Formula	Case	Theory	Remark	Result
bare TiN(100)	reaction RuCpEt(CO)2 → Ru(C5H5)(CO)2* + Et* (RuCpEt(CO)2 = dicarbonyl(cyclopentadienyl)(ethyl)ruthenium) at a full inhibitor layer of bis(dimethylamino)dimethylsilane (bound by SiMe2(NMe2)2 → SiC4H12N* + C2H6N*; 1.1 per nm²), 1.78 nm² cell, gas at 10 Pa	transition-state theory on optB88-vdW//r2SCAN+rVV10	not checked against measurements; its electronic state is in doubt; other bonds change too; the inhibitors move aside, over an unknown barrier; the product can fall back, so it assumes a further step that takes 1 s; with estimated vibrations	log₁₀ of the net reaction rate per surface site (s⁻¹) at 150 °C, side reactions ignored -9.1; log₁₀ of the net reaction rate per surface site (s⁻¹) at 250 °C, side reactions ignored -10.2; log₁₀ of the net reaction rate per surface site (s⁻¹) at 350 °C, side reactions ignored -10.9
a-HfO2 (6.7 OH nm⁻²) bearing O-Ru(cymene)(chd·H)* from O-H* + Ru(cymene)(chd) → O-Ru(cymene)(chd·H)*	reaction Ru(cymene)(chd·H)* + H2 → Ru(chd·H)(H2)* + cymene (with the co-reactant's H-H bond parted), at a gas pressure of 10 Pa, in a 1.19 nm² simulation cell	transition-state theory on rev-vdW-DF2//r2SCAN+rVV10	not checked against measurements; a lower path may exist; a structure isn't fully relaxed; crowded by its periodic images; one patch of a glass that a learned potential made; the saddle may be that of another motion; with estimated vibrations	log₁₀ of the net reaction rate per surface site (s⁻¹) at 150 °C, side reactions ignored -11.5; log₁₀ of the net reaction rate per surface site (s⁻¹) at 250 °C, side reactions ignored -8.5; log₁₀ of the net reaction rate per surface site (s⁻¹) at 350 °C, side reactions ignored -6.5; log₁₀ of the net reaction rate per surface site (s⁻¹) at 450 °C, side reactions ignored -5.0
bare W(110) slab	reaction Hf(NMe2)4 → C8H23HfN4* + H* (by C-H scission; Hf(NMe2)4 = tetrakis(dimethylamido)hafnium) at a full inhibitor layer of pinacolborane (bound by HBpin → BC6H12O2* + ½ H2; 2.7 per nm²), less one molecule per cell,, at a gas pressure of 10 Pa, in a 1.48 nm² simulation cell	transition-state theory on r2SCAN+rVV10	not checked against measurements; assumes that the H is carried off; other bonds change too; with estimated vibrations	log₁₀ of the net reaction rate per surface site (s⁻¹) at 150 °C, side reactions ignored 0.9; log₁₀ of the net reaction rate per surface site (s⁻¹) at 250 °C, side reactions ignored -0.6; log₁₀ of the net reaction rate per surface site (s⁻¹) at 350 °C, side reactions ignored -1.5
bare Cu(111) slab	reaction HfCp2Me2 → HfC11H13* + CH3* (HfCp2Me2 = bis(cyclopentadienyl)dimethylhafnium) at a full inhibitor layer of aniline (bound by aniline → C6H6N* + ½ H2; 5.4 per nm²), at a gas pressure of 10 Pa, in a 1.48 nm² simulation cell	transition-state theory on rev-vdW-DF2//r2SCAN+rVV10	not checked against measurements; a surface atom is drawn up, over an unknown barrier; from a constrained structure, not a true saddle; the final products' energy is unknown; the top may be a constrained point on the way into the layer; with estimated vibrations	log₁₀ of the net reaction rate per surface site (s⁻¹) at 150 °C, side reactions ignored -47.8; log₁₀ of the net reaction rate per surface site (s⁻¹) at 250 °C, side reactions ignored -39.1; log₁₀ of the net reaction rate per surface site (s⁻¹) at 350 °C, side reactions ignored -33.1
amorphous SiO2 with 4.1 OH per 100 Å² of surface	reaction O-[C4H12NSi]* + Mo(NMe2)4 → O-Mo(NMe2)3* + [C4H12NSi]NMe2 (Mo(NMe2)4 = tetrakis(dimethylamido)molybdenum) at a full inhibitor layer of bis(dimethylamino)dimethylsilane (bound by SiMe2(NMe2)2 + H* → SiC4H12N* + C2H7N; 2.1 per nm²), less one molecule per cell,, at a gas pressure of 10 Pa, in a 1.45 nm² simulation cell	transition-state theory on rev-vdW-DF2//r2SCAN+rVV10	not checked against measurements; an unconfirmed saddle; one patch of a glass that a learned potential made; the reference layer relaxed to a lower form; the slab has a lower form; with estimated vibrations	log₁₀ of the net reaction rate per surface site (s⁻¹) at 150 °C, side reactions ignored -21.8; log₁₀ of the net reaction rate per surface site (s⁻¹) at 250 °C, side reactions ignored -18.3; log₁₀ of the net reaction rate per surface site (s⁻¹) at 350 °C, side reactions ignored -16.0